| Formula | Symmetry | Functional | Volume per atom [Å3/atom] |
|---|---|---|---|
| BrCl3PuRb | C2/m, no. 12 | r²SCAN+U | 32 |